First-principles data

Q: What does r2SCAN+rVV10 give for monoclinic P21/c ZrO2 doped with 6.25% Ge on the cation sites (-3% biaxial strain relative to the polar phase's (001) plane, lowest-energy orientation for this phase, one Zr30Ge2O64 SQS cell)?
A: The effective coordination number of Ge is 5.7, the mean bond length at Ge sites is 1.911 angstrom, the effective coordination number of Zr is 6.4, the mean bond length at Zr sites is 2.112 angstrom, the effective coordination number of O is 3.2 and the mean bond length at O sites is 2.096 angstrom.

Q: What does r2SCAN+rVV10 give for monoclinic P21/c Hf0.5Zr0.5O2 doped with 6.25% Ge on the cation sites (+3% biaxial strain relative to the polar phase's (001) plane, lowest-energy orientation for this phase, one Hf15Zr15Ge2O64 SQS cell)?
A: The effective coordination number of Ge is 5.1, the mean bond length at Ge sites is 1.904 angstrom, the effective coordination number of Hf is 6.4, the mean bond length at Hf sites is 2.125 angstrom, the effective coordination number of Zr is 6.4 and the mean bond length at Zr sites is 2.135 angstrom.